r2SCAN run on BaLa2SnTe2 (space group P-3m1) finished: net magnetic moment = 0.0 μB/atom
r2SCAN run on Ti2B2C (space group P63/mmc) finished: net magnetic moment = 0.0 μB/atom
r2SCAN run on Ag2OF (space group Pnna) finished: net magnetic moment = 0.0 μB/atom
r2SCAN run on Ba5GeN2 (space group Pbam) finished: net magnetic moment = 0.0 μB/atom
r2SCAN+rVV10 run on CaMgAg2Bi2 (space group P21/m) finished: net magnetic moment = 0.0 μB/atom
PBEsol run on Ni2VGe (space group P63/mmc) finished: net magnetic moment = 0.0 μB/atom
r2SCAN run on tungsten phosphide (space group I41md) finished: net magnetic moment = 0.0 μB/atom
r2SCAN+rVV10 run on Gd2SnO5 (space group Pnma) (remark: the magnetic order is undecided) finished: net magnetic moment = 0.0 μB/atom
r2SCAN+U run on V4O5 (space group P41) (remark: the magnetic order is undecided) finished: net magnetic moment = 0.0 μB/atom
r2SCAN run on Ba3HfO5 (space group Amm2) finished: net magnetic moment = 0.0 μB/atom
r2SCAN run on CaY2CrFe2C6 (space group Amm2) finished: net magnetic moment = 0.4 μB/atom
r2SCAN+rVV10 run on BeB10CAs2 (space group Cm) finished: net magnetic moment = 0.0 μB/atom